DFT results

YTa4C4 (I4/m) by DFT-r2SCAN -> bare plasma frequency ωpl 4.19 eV, rms band velocity at the Fermi level 6.41 ×10⁵ m/s, ρ·λ 18.9 ×10⁻¹⁶ Ω m², lowest free-carrier plasma energy 3.25 eV, largest principal plasma frequency 5.62 eV, ρλ product along the best axis 11.3 ×10⁻¹⁶ Ω m²